DFT results

[r²SCAN] 4H-silicon carbide, titanium–carbon defect pair (Ti_{Si}–C_{i}), 4H polytype, charge -1, Cs symmetry, atom: the defect's C, with 1 C, 1 Si and 1 Ti as neighbours: on-site IFC along the stiffest principal axis (rest of the lattice fixed) = 68.0 eV/Å², self-force constant along the middle principal axis with the rest of the lattice frozen = 21.0 eV/Å², self-force constant along the softest principal axis with the rest of the lattice frozen = 4.76 eV/Å²
[r²SCAN] titanium monosilicide [Pnma], added Mg atom, in a Si site, the original Si pushed off it: Bader charge on Mg = 1.44 e, local magnetic moment on Mg = 0 μB, defect relaxation volume = 24.9 Å3, d_min(Mg-Si) = 2.37 angstrom, d_min(Mg-Ti) = 2.62 angstrom
[r2SCAN+rVV10] an SnS-type monolayer of PbSnSSe (Sn and Se above, Pb and S below), in a form with the polar displacement turned along the zigzag axis, on the polar form's lattice (remark: not checked against measurements): energy difference ΔE relative to the polar phase = 4.40 meV per 4-atom cell
[LAK on r2SCAN geometries] amorphous In-Ga-Zn oxide (In:Ga:Zn = 1:3:2), Zn atom (bonded to 4 O; 3.31 Å from the defect) at an O vacancy (charge 0; the missing O was bonded to 1 In and 2 Ga; nearest metals Ga at 1.8 Å, In at 1.8 Å, Ga at 2.8 Å, Ga at 3.3 Å and Zn at 3.3 Å) (remark: such values missed their lab check; a learned potential made the glass): C_Q(⁶⁷Zn) = 23.1 MHz
[r²SCAN] amorphous In-Ga-O with In:Ga = 3:1, In atom (neighbours O at 2.06, 2.08, 2.09, 2.16 and 2.19 Å; nearest metal In at 3.13 Å; 2.45 Å from the defect) at an O vacancy (charge +2; the missing O was bonded to 3 In; nearest metals In at 2.4 Å, In at 2.6 Å, In at 2.8 Å, In at 2.8 Å and Ga at 2.9 Å) (remark: such values missed their lab check, which had only other elements; a learned potential made the glass): ¹¹⁵In NMR quadrupolar coupling parameter C_Q = 223 MHz, EFG asymmetry parameter η = 0.61
[PBEsol on r2SCAN geometries] AlTi2C [P63/mmc], antimony dopant on a carbon site (Sb_{C}) (remark: not checked against measurements): defect formation energy of dissolved Sb, carbon chemical potential from diamond, Sb from its bulk = 6.35 eV
[r2SCAN+rVV10] rutile TiO2 with 1 V for Ti and 1 N for O in 16 formula units, lowest arrangement found, stress-free, space group Cm (remark: not checked against measurements): average bond length at the Ti sites = 1.952 angstrom, min. Ti bond length = 1.829 angstrom, effective CN of Ti atoms = 5.9, largest deviation of Ti from its ideal lattice site = 0.13 angstrom, average bond length at the V sites = 1.821 angstrom, min. V bond length = 1.642 angstrom
[a collision-limit estimate on r2SCAN-D4//PBE0-D3(BJ)] gas-phase reaction Os(PF3)5 → Os(PF3)4 + PF3 (remark: not checked against measurements): log10(k∞,max/s⁻¹) at 300 °C = 0.2
[r2SCAN+rVV10//rev-vdW-DF2] reaction HMe-amd* → Me-amd* + H* on Al-terminated Ni2Al3(10-11), HMe-amd: N,N'-dimethylacetamidine, Me-amd: N,N'-dimethylacetamidinate (remark: not checked against measurements): reaction energy with each species adsorbed separately = -0.55 eV
[r²SCAN] amorphous Ga-Zn-O with Ga:Zn = 1:1, O atom (bonded to 2 Ga and 1 Zn; 3.49 Å from the defect) at interstitial H (charge -1; as a hydroxyl; nearest metals Zn at 2.2 Å, Zn at 2.3 Å, Ga at 2.4 Å, Ga at 2.5 Å and Zn at 2.6 Å) (remark: not checked against measurements; a learned potential made the glass; metals trap two of the electrons; includes a lasting rearrangement of the glass; without the cell's charged background, about 0.2 eV higher per unit of positive charge; with the core hole its sign may differ): O 1s binding energy shift in the initial-state approximation, relative to the O mean in the pristine film = -0.29 eV, ΔEB(O 1s, initial state) with respect to the same site in the defect-free cell = 0.00 eV
[r²SCAN] amorphous In-Ga-O with In:Ga = 1:5, O atom (bonded to 3 Ga; 3.46 Å from the defect) at interstitial H (charge +1; as a hydroxyl; nearest metals Ga at 2.4 Å, Ga at 2.5 Å, Ga at 2.6 Å, Ga at 3.0 Å and Ga at 3.4 Å) (remark: not checked against measurements; a learned potential made the glass; without the cell's charged background, about 0.2 eV higher per unit of positive charge; with the core hole its sign may differ): O 1s binding energy shift in the initial-state approximation, relative to the O mean in the pristine film = 0.21 eV, ΔEB(O 1s, initial state) with respect to the same site in the defect-free cell = 0.03 eV
[optB86b-vdW on r2SCAN geometries] Ti2CN [I41/amd], tin hopping between interstitial positions, alloy with ordered site occupancies (remark: not checked against measurements): Em in the (001) plane = 2.85 eV, migration barrier in all three dimensions = 3.05 eV, transition-state solution energy of Sn, highest saddle, vs. elemental bulk Sn = 15.07 eV
[PBE0-D3(BJ)/SMD//B3LYP-D4] Si-Si bond cleavage in SiF3-SiH2F (a cluster model of silicon) by OH⁻ in aqueous solution, extra explicit waters: 3, etchant: 1 M, mechanism: associative (remark: this method missed its lab check): relative free energy ΔG of the adduct IM1 at 25 °C (separated reactants taken as zero) = -80.8 kJ/mol, G(TS2) − G(separated reactants) for the Si–Si bond-breaking step at 25 °C = -1.8 kJ/mol, ΔG of the second intermediate vs. separated reactants (bond broken, new group bound to the center, 25 °C) = -19.4 kJ/mol, ΔG‡ of TS3 (step with 2 H transfers) with respect to the separated reactants at 25 °C = -17.7 kJ/mol, ΔG of the product complex vs. separated reactants (25 °C) = -177.1 kJ/mol
[LAK on r2SCAN geometries] amorphous InGaZnO4 quenched at 3 K/ps, O vacancy holding one H (charge 0; as H on metal; the missing O was bonded to 3 Ga; nearest metals Ga at 1.7 Å, Ga at 1.9 Å, Ga at 2.2 Å, Ga at 3.0 Å and Zn at 3.4 Å) (remark: not checked against measurements; a learned potential made the glass; this form is never the stable one in HSE06): RMS field spread σB of the whole In, Ga and H EPR hyperfine pattern about its center of gravity = 64.5 mT, rms EPR linewidth ΔB_rms (whole pattern, In, Ga and H hyperfine structure, top-contributing nucleus left out) = 29.2 mT, spin participation ratio (as a fraction of a cell of about 170 atoms) = 0.058
[r2SCAN+rVV10] (001)-oriented ferroelectric PbZr0.5Ti0.5O3 film (P4mm) sandwiched between short-circuited TiC(001) electrodes, 17 cation planes thick, ending in PbO, ordered alloy, rock-salt TiC strained to fit the film, abrupt single-domain model, planes counted from the interface that the polarization points away from (remark: not checked against measurements; the electrode is strained by up to 7.7%): polar cation–anion offset (out of plane, cation plane no. 13) = 0.41 angstrom, polar cation–anion offset (out of plane, cation plane no. 14) = 0.31 angstrom, polar cation–anion offset (out of plane, cation plane no. 15) = 0.39 angstrom, polar cation–anion offset (out of plane, cation plane no. 16) = 0.32 angstrom, polar cation–anion offset (out of plane, cation plane no. 17) = 0.27 angstrom
[r²SCAN] B1 magnesium oxide, nitrogen dopant on an oxygen site (N_{O}), total spin moment of 1 μB in the 0 charge state and 0 μB in the -1 charge state (remark: the carrier changes its orbital on the way; such barriers missed their lab check, and real ones can be far lower): ΔEb for electron capture, q = 0 (classical, from potential energy curves along the configuration coordinate) = 1.42 eV, Eb (Marcus), electron capture, q = 0 = 1.53 eV, non-radiative hole-capture barrier by Marcus theory, starting from charge state -1 = 0.06 eV
[collision-limit rate theory on PBE0-D3(BJ)//ωB97X-D3(BJ)] metathesis reaction YCl3 + SiH(CH3)3 → YHCl2 + SiCl(CH3)3 in the gas phase (remark: not checked against measurements; no saddle was found, and the real rate may be far lower): log10 of an upper bound on the high-pressure-limit rate coefficient in cm³ molecule⁻¹ s⁻¹ at 100 °C = -25.3, log10 of an upper bound on the high-pressure-limit rate coefficient in cm³ molecule⁻¹ s⁻¹ at 200 °C = -21.7, log10 of an upper bound on the high-pressure-limit rate coefficient in cm³ molecule⁻¹ s⁻¹ at 300 °C = -19.4, log10 of an upper bound on the high-pressure-limit rate coefficient in cm³ molecule⁻¹ s⁻¹ at 400 °C = -17.7
[r2SCAN on r2SCAN+rVV10 geometries] β-Si3N4(0001) surface with 6.0 NH2 and 6.0 NH groups per nm², C atom (in a molecule with no bond to the surface; bonded to H, C and 2 Co) of intact adsorbed dicobalt hexacarbonyl tert-butylacetylene, areal coverage of 0.67 per square nanometer: initial-state Bader charge of C (no core hole) = -0.27 e
[r2SCAN-D4/SMD//B3LYP-D4 with no outer waters] the aqueous equilibrium [Hf(OH)4(H2O)2] + C6H9N3O2 ⇌ [Hf(C6H8N3O2)(OH)3(H2O)] + 2 H2O, ligand, in any protonation state: L-histidinate (remark: not checked against measurements, and ωB97M-V/SMD's mean absolute error on binding constants is 9.3 log units): log K at 25 °C = 5.7
[HSE] C on O's site in a stack of amorphous HfO2 between TiN(001) electrodes, 8.3 Å from the electrode's outer plane at interface 1, in the amorphous HfO2, at a site bonded to 3 Hf, 8.6×10¹³ per cm² (remark: one site in one model): charge state at the electrode Fermi level = -2 e, Bader charge transfer from defect to electrode, in electrons gained by the electrode = -0.92, minimum bond length at the C atom (C–Hf bond) = 2.090 angstrom, Bader charge of the C atom = -1.97 e
[HSE06 on r2SCAN geometries] amorphous In-Ga-O with In:Ga = 1:2, Ga atom (bonded to 5 O at 1.84 to 2.11 Å), pristine, quenched model 7 (remark: such values missed their lab check; a learned potential made the glass): NQCC C_Q for Ga-71 = 15.5 MHz
[LC-ωPBE-D3(BJ)/SMD//B3LYP-D4] aqueous scission of the germanium–silicon bond in GeH3-SiH3 (a molecular model for SiGe) by HF in the presence of H3O⁺, extra explicit H2O: 3, etchant: 1 mol/L, preassociated, pathway: direct, no adduct (remark: this method missed its lab check; the change with temperature is unreliable; ωB97M-V's barriers for Ge and SiGe are far above those from measured etch rates): log10 of the pseudo-first-order Eyring rate constant per bond in s⁻¹ at 80 °C and 1 mol/L preassociated etchant = -17.9
[RPBE//r2SCAN+rVV10] surface-fluorinated monoclinic ZrO2(-111) (F coverage: 18.0 atoms/nm²), reaction Zr* + 4 F* + 2 HNMe2(g) → Zr vacancy + ZrF2(NMe2)2(g) + 2 HF(g) at a top Zr atom (originally bonded to 6 F; already out on the surface, 6.4 Å from its lattice site), rebuilt surface geometry, in-plane cell area 1.33 nm² (remark: r2SCAN+rVV10 missed its lab check on which materials etch; the surface has many rebuilt forms, and lower ones may exist; the surface is metastable, as it has a lower form): ΔE_overall per atom removed = 3.38 eV
[r2SCAN with a full core hole] amorphous multicomponent oxide with In, Ga and Zn cations in a mole ratio of 1:1:2, O atom (neighbours Ga at 1.81 Å (which has 4 O), Zn at 1.96 Å (4 O), In at 2.02 Å (5 O)), pristine structure from quench run 8, 1 eV line broadening, absolute energy scale set by the measured peak of ZnO (remark: not checked against measurements; a learned potential made the glass): O K-edge XAS peak cross-section (1st of 2 peaks) = 0.61 Mb, O K-edge XAS peak cross-section (peak 2 of 2) = 1.10 Mb
[r²SCAN] amorphous Ga-Zn oxide (Ga:Zn = 1:2), Ga atom (bonded to 4 O; 2.50 Å from the defect) at interstitial H (charge -1; as H on metal; nearest metals Zn at 1.6 Å, Zn at 1.7 Å, Ga at 2.5 Å, Zn at 2.9 Å and Zn at 2.9 Å) (remark: not checked against measurements; a learned potential made the glass; usually not the lowest form at this charge; includes a lasting rearrangement of the glass; without the cell's charged background, about 0.2 eV higher per unit of positive charge; with the core hole its sign may differ): Ga 1s binding energy shift in the initial-state approximation, relative to the Ga mean in the pristine film = 0.04 eV, ΔEB(Ga 1s, initial state) with respect to the same site in the defect-free cell = 0.39 eV
[r2SCAN on r2SCAN+rVV10 geometries] bare TiN(100) surface, C atom (bonded to 2 H, C and Si) of intact adsorbed Si(nPr)(OMe)3, areal coverage of 0.56 per square nanometer: initial-state Bader charge of C (no core hole) = -0.62 e
[r²SCAN] nickel monoaluminide [Pm-3m], beryllium dopant on an aluminum site (Be_{Al}), chemical-potential range limited by precipitation of the pure elements or by vacancies forming spontaneously, without other compounds as competing phases (remark: not checked against measurements): heat of solution of bulk beryllium at the Ni-rich limit = -0.51 eV, heat of solution of bulk beryllium at the Al-rich limit = 0.55 eV
[r²SCAN] diamond (C), Mn on C's site, charge -1 (remark: such values missed their lab check; one k-point can split like atoms by about 0.3 eV): initial-state EB(defective) − EB(pristine) for C 1s, averaged over 4 atoms 1.7 Å from the defect center = -2.69 eV, initial-state EB(defective) − EB(pristine) for C 1s, averaged over 12 atoms 2.6 Å from the defect center = -0.93 eV
[RPBE//r2SCAN+rVV10] (101) α-cristobalite SiO2 bearing 4.9 NH2 groups per nm², etch step (*O)3Si(NH2) + HF(g) → (*O)2SiF(NH2) + *OH (HF breaking the Si-O back bond, with a neighbouring group of the surface as the proton's relay), 1.63 nm² surface cell (remark: not checked against measurements; the surface is metastable, as it has a lower form): binding energy of the reactant to the surface (negative if bound) = -0.43 eV, ΔE (separated reactants → product) = 0.13 eV, ΔE_rxn (separated reactants → product, best site found) = -0.14 eV
[optB88-vdW//rev-vdW-DF2] CH3NC(CH3)NCH2 on O-precovered Ru(10-15) (3.0 O/nm²), surface cell area 1.35 nm² (remark: the same calculation in rev-vdW-DF2 missed its lab check on clean surfaces): chemisorption or physisorption energy (negative if bound) = -3.26 eV, adsorption energy difference from the bare surface (positive if weaker) = 0.45 eV
[HSE06 on r2SCAN geometries] amorphous multicomponent oxide with In, Ga and Zn cations in a mole ratio of 3:2:1, Ga atom (bonded to 4 O at 1.82 to 1.83 Å), pristine, quenched model 5 (remark: such values missed their lab check; a learned potential made the glass): NQCC C_Q for Ga-71 = 8.2 MHz
[GGA-PBEsol] alpha-germanium, carbon–vacancy defect pair (C_{Ge}–V_{Ge}), exp. lattice, q = -3, C3v: average distance between the defect C and its 3 neighbouring Ge atoms in a supercell of 64 lattice sites sampled at a single k-point = 1.973 angstrom